PBEsol gives Pt6S7O in R32 (remark: doubtful: the cell and its end members may not have kept one structure) an energy relative to the composition-weighted average of Pt3O4 and Pt3S4 in their Pm-3n forms of 35.70 meV atom⁻¹. PBEsol gives TlAgSnFCl5 in Imm2 an electron effective mass m* of 0.60 m_e.